According to optB88-vdW//rev-vdW-DF2, CCHCHC(CH)CHC_ads on ruthenium (0001) (remark: the same calculation in rev-vdW-DF2 missed its lab check) has a formation energy referenced to gas-phase CH4 and H2 of 6.45 eV.
According to DFT (r2SCAN), fluorine substituting for oxygen in amorphous InGaZnO4 generated with a cooling rate of 3 K/ps (at an O site originally bonded to Ga at 1.84 Å, In at 2.06 Å, In at 2.12 Å, Fermi level at the conduction band minimum, against ½F2 and ½O2) (remark: a learned potential made the glass; not checked against measurements; one site in one model) has a formation energy of the defect in the +1 charge state of -0.81 eV.